DFT results

We ran DFT-HSE06 on Ir<sub>i</sub> in quartz (O<sub>2</sub>Si) (P3<sub>2</sub>21, #154) (charge +2, spin 1/2, about C1 symmetry, nucleus: Si with 4 O at 1.58 to 1.68 Å, 2.94 Å from the atom with the most spin) (remark: the isotropic part lacks core polarization) and found that its isotropic ²⁹Si hyperfine coupling a is 3.02 MHz and its axial ²⁹Si hyperfine coupling b (A∥ = a + 2b) is 0.46 MHz.
When the As<sub>Ga</sub>-O<sub>As</sub> complex in cubic AsGa (charge 0, spin 1/2, about C3v symmetry, nucleus: As with 3 Ga at 2.45 to 2.48 Å and 1 As at 2.49 Å, 2.49 Å from the atom with the most spin, mean of 3 alike) is calculated with r²SCAN on HSE06 geometries (remark: this charge is never the stable one; the cell is far too small for this state), the quadrupole coupling eQVzz/h of ⁷⁵As is 104 MHz and the net spin on the atom (in its Voronoi cell) is 0.032 electrons.